Computed values

Formula, Space group, Case, Theory, Remark, Result
isolated neutral Kr–Hg atom pair, -, "lowest electronic state found, relative to the separate atoms", scalar-relativistic Hartree-Fock, not checked against measurements, interaction energy (0.35 Å apart) 9843.1 eV; interaction energy (0.4 Å apart) 6800.9 eV; interaction energy (0.45 Å apart) 4797.2 eV; interaction energy (0.5 Å apart) 3411.7 eV; interaction energy (0.6 Å apart) 1834.9 eV; interaction energy (0.7 Å apart) 1072.5 eV
the (321) twin boundary in C11b MoSi2, -, -, RPBE, not checked against measurements, grain boundary energy 1.410 J/m²
a free-standing (010) film of 6 cation layers cut from monoclinic (P21/c) Hf0.5Zr0.5O2, -, "Hf and Zr in alternate planes, at -1.5% biaxial strain, bare", r2SCAN+rVV10, not checked against measurements; the k-mesh can miss a band edge, "electron affinity (from the bulk band edge, face with the higher vacuum level) 3.92 eV; electron affinity (from the bulk band edge, face with the lower vacuum level) 3.89 eV"
isolated neutral Nb–Sb atom pair, -, "lowest electronic state found, relative to the separate atoms", scalar-relativistic Hartree-Fock, not checked against measurements, interaction energy (1.4 Å apart) 54.88 eV; interaction energy (1.5 Å apart) 37.34 eV; interaction energy (1.6 Å apart) 25.35 eV; interaction energy (1.8 Å apart) 11.60 eV; interaction energy (2 Å apart) 5.131 eV; interaction energy (2.2 Å apart) 1.806 eV
isolated neutral Ru–Pd atom pair, -, "lowest electronic state found, relative to the separate atoms", scalar-relativistic LDA, not checked against measurements, interaction energy (0.8 Å apart) 548.4 eV; interaction energy (0.9 Å apart) 321.0 eV; interaction energy (1 Å apart) 192.6 eV; interaction energy (1.1 Å apart) 117.3 eV; interaction energy (1.2 Å apart) 71.71 eV; interaction energy (1.3 Å apart) 43.52 eV
the gas-phase dissociation RhCp(CO)(N2) → Rh(CO)(N2) + Cp, -, -, r2SCAN-D4//ωB97X-D3(BJ), not checked against measurements, bond dissociation energy at 0 K 3.35 eV
bare α-Al2O3(0001), -, "ordered monolayer of the amine C4H11N (R-NH2 → RNH2*, R = butyl), 5.11 molecules per nm², 1 per cell", r2SCAN+rVV10 on rev-vdW-DF2 geometries, this kind of calculation missed its lab check; such changes were mostly too negative, "change in work function on coating (the step in the vacuum level, with no band bending) -3.73 eV"
NaZnSb, "P4/nmm, #129", r2SCAN structure, LAK + Boltzmann transport with a constant relaxation time, "the same calculation in r2SCAN missed its lab check on Hall coefficients for a constant mean free path; its Fermi surface is small, so slight doping could change this greatly; it has a gap, or nearly one, in some functional, so may be no metal; so anisotropic that a polycrystal's value can lie far from the mean", ordinary weak-field Hall coefficient at 295 K (negative if electron-like) (field along a) 217 ×10⁻¹⁰ m³/C; ordinary weak-field Hall coefficient at 295 K (negative if electron-like) (field along c) -204 ×10⁻¹⁰ m³/C; ordinary weak-field Hall coefficient at 295 K (negative if electron-like) (averaged over directions) 76.7 ×10⁻¹⁰ m³/C
solid Ir(cod)(C5H5), -, "molecular crystal, space group P21/c, 4 formula units per primitive cell, hypothetical packing copied from the Co analogue", rev-vdW-DF2, -, mean Ir-C bond length 2.200 Å; shortest intermolecular C-H contact 2.58 Å; shortest intermolecular H-H contact 2.15 Å; shortest intermolecular C-C contact 3.53 Å; shortest intermolecular Ir-C contact 4.12 Å
gaseous Ni(O2CH)2, -, name: bis(formato)nickel, r2SCAN-D4//ωB97X-D3(BJ), not checked against measurements; a ground state's spin is unsure, vertical ionization energy 10.07 eV; adiabatic ionization energy 9.12 eV; vertical electron affinity 1.02 eV; adiabatic electron affinity 1.75 eV
formation of MoO2(NH3)* and H* from MoO(NH3)(OH)* on the Mo/N-terminated β-Mo2N(001) slab, -, -, rev-vdW-DF2, this method puts whole depositions too far uphill, reaction energy (each species adsorbed separately) -0.61 eV
reaction Mo(PhEt)* → Mo(cyclo[C(CHCH3)CHCHCHCHCH])* + H* on Mo(111), -, PhEt: ethylbenzene, r2SCAN+rVV10//rev-vdW-DF2, this method puts whole depositions too far uphill, reaction energy (each species adsorbed separately) -0.28 eV
ZrB2, P6/mmm, "W migration by the vacancy mechanism, on Zr's site, paired with a vacancy of Zr", optB86b-vdW on r2SCAN geometries, the same calculation in r2SCAN missed its lab check; may not be converged with the cell's size, activation energy of diffusion at a fixed vacancy concentration 6.06 eV
uncovered Si0.5Ge0.5(001) growth surface with 2×1 surface symmetry, -, "reaction SiH2Cl2(g) → SiHCl2* + H* (dissociative adsorption) at the two atoms of one dimer (bare Si and bare Si), 2.46 nm² cell", r2SCAN+rVV10, this method missed its lab check on barriers; one random arrangement of the alloy, activation barrier (from the adsorbed state) 0.18 eV; transition-state energy (relative to the separated reactants) -0.22 eV; reverse barrier 2.12 eV; overall barrier (largest rise from any state to a later one) 0.18 eV
Ta(HCl)(NH)Cl4 adsorbed on N-terminated ε-TaN(10-11), -, -, rev-vdW-DF2, -, Ta-N bond length within the adsorbate 2.09 Å; N-H bond length within the adsorbate 1.03 Å
gas-phase reaction MoCl2(OiPr)3 → MoCl(OiPr)3 + Cl, -, -, a collision-limit estimate on ωB97M-V//PBE0-D3(BJ), not checked against measurements, log10 of an upper bound on the high-pressure rate constant in s⁻¹ (200 °C) -13.6; log10 of an upper bound on the high-pressure rate constant in s⁻¹ (300 °C) -8.4; log10 of an upper bound on the high-pressure rate constant in s⁻¹ (400 °C) -4.6
amorphous 3:2:1 indium-gallium-zinc oxide, -, "Ga atom (bonded to 5 O; to 4 O without the defect; 2.41 Å from the defect) at interstitial H (charge -1; as a hydroxyl; nearest metals Ga at 2.4 Å, In at 2.8 Å, In at 2.9 Å, In at 3.1 Å and Ga at 3.1 Å)", LAK on r2SCAN geometries, "such values missed their lab check; a learned potential made the glass; metals trap two of the electrons, and in HSE06 such forms are almost never as stable as charge +1; includes a lasting rearrangement of the glass", quadrupole coupling C_Q of ⁷¹Ga -10.2 MHz
yttrium-doped wurtzite GaN (8.33% of cation sites), -, "(0001) film at -2% biaxial strain, one quasi-random Ga44Y4N48 cell, lowest unconstrained path found for polarization reversal in 48 formula units", HSE06 on r2SCAN+rVV10 geometries, -, computed band gap (at the transition state) 3.15 eV
NiAl, "Pm-3m, #221", "vacancy-assisted palladium migration, on Ni's site, paired with a vacancy of Ni", optB86b-vdW on r2SCAN geometries, the same calculation in r2SCAN missed its lab check; an upper bound, activation energy of diffusion at a fixed vacancy concentration 2.43 eV
"hexafluorobutadiene adsorbed on Si(100)-(2×1), with one Cl on each dimer atom", -, "coverage 0.85 per nm², intact", r2SCAN+rVV10, not checked against measurements, adsorption energy (negative if bound) -0.34 eV
hydrogenated amorphous silicon carbonitride (SiCN:H) with 39% H (modelled as Si36N22C28H54), -, "one H2 molecule, at one cell's lowest site, centred 2.2 Å from the nearest atom of the undisturbed glass, closest contact H to H 2.17 Å", PBE0-D3(BJ) on r2SCAN+rVV10 geometries, not checked against measurements; the glass is a bond-switching model, "solution energy (from the free gas, negative if bound) -0.16 eV"
α-cristobalite SiO2(101) with 4.9 Si-CH3 per nm², -, "recoil ejection of CH3 from the surface, kick along the outward normal to the group CH3 as a whole, which has 1 C-Si bond to the surface and whose C lies 0.70 Å below the highest atom, 1.63 nm² cell at 0 K", r2SCAN, not checked against measurements, frozen-atom removal energy (to take neutral CH3 far away with every atom frozen) 4.49 eV
amorphous HfO2 sandwiched between Ti3AlC(001) electrodes, -, "Ti atom (bonded to 1 C at 2.06 Å, 1 O at 2.42 Å, 2 Al at 2.65 to 2.85 Å and 1 Hf at 2.84 Å; in the electrode's outer plane) in a stack", r2SCAN, one small model of the interface; the stack's own moments are left out, Bader charge of Ti (ground state) 0.93 e
extra La atom in organosilicate glass (SiCOH) with one methyl group to each Si, -, "charge +1, mean over cells", r2SCAN, the glass is a bond-switching model, Bader charge of La (at the start of migration) 2.11 e; net spin moment (at the start of migration) 0 μB; distance from La to its nearest atom (at the start of migration) 2.16 Å; strain energy of the glass (at the start of migration) 7.58 eV
BaCu8P4, "I4/m, #87", r2SCAN structure, PBEsol + Boltzmann transport with a constant relaxation time, the same calculation in r2SCAN missed its lab check on Hall coefficients for a constant mean free path; so anisotropic that a polycrystal's value can lie far from the mean, ordinary weak-field Hall coefficient at 295 K (negative if electron-like) (field along a) 3.19 ×10⁻¹⁰ m³/C; ordinary weak-field Hall coefficient at 295 K (negative if electron-like) (field along c) 7.44 ×10⁻¹⁰ m³/C; ordinary weak-field Hall coefficient at 295 K (negative if electron-like) (averaged over directions) 4.61 ×10⁻¹⁰ m³/C
gaseous Mo(EtCp)(CO)2(NO), -, name: dicarbonyl(ethylcyclopentadienyl)(nitrosyl)molybdenum, ωB97M-V//ωB97X-D3(BJ), not checked against measurements, vertical electron affinity 0.18 eV; adiabatic electron affinity 0.83 eV; anion vertical detachment energy 1.63 eV
self-trapped holes (a peroxide at charge +2) in amorphous InGaZnO4, -, "on atoms within a few Å of an O site at the top of the valence band, originally bonded to Zn at 1.87 Å, Zn at 1.90 Å, In at 2.06 Å", HSE06, "a learned potential made the glass; not checked against measurements, and a related check on crystals missed; one site in one model", transition level below conduction band (+2/0) 1.93 eV; transition level above valence band (+2/0) 0.64 eV
gas-phase reaction TaF4(SMe) → TaF4 + SMe, -, -, PBE0-D3(BJ), not checked against measurements, bond dissociation enthalpy at 298 K 308.4 kJ/mol; reaction entropy at 298 K and 1 bar 165 J/(mol K)
polar orthorhombic (Pca21) ZrO2 with Nd on 6.25% of the cation sites and compensating vacancies on 1.56% of the O sites, -, "stress-free, one quasi-random Zr30Nd2O63 cell", HSE06, -, mean static permittivity (at fixed strain) 25.7; static permittivity along the long axis a (at fixed strain) 21.5; static permittivity along b (at fixed strain) 27.0; static permittivity along the polar axis c (at fixed strain) 28.6
the aqueous cleavage of the Si-O bond of Si(OSiH3)2(OH)-OSiH3 (a cluster model of SiO2) by water (helped by H3PO4), -, "3 further explicit waters, etchant at 1 mol/L, associative path", LC-ωPBE-D3(BJ)/SMD//B3LYP-D4, this method missed its lab check, "Gibbs energy barrier at 25 °C (largest rise from the reactants or any minimum reached first) 66.3 kJ/mol; log10 of the Eyring rate per bond in s⁻¹ (25 °C, 1 mol/L of etchant) 1.2"
hydrogen atom adsorbed on the clean (100) facet of TiN, -, coverage 0.86 per nm², r2SCAN+rVV10, -, net Bader charge on the adsorbate -0.53 e; work function change on adsorption 0.51 eV; magnitude of the adsorbate's Hirshfeld spin moment 0.00 μB
gaseous LaHCl, -, name: chlorohydridolanthanum, ωB97M-V//ωB97X-D3(BJ), not checked against measurements, adiabatic ionization energy 5.71 eV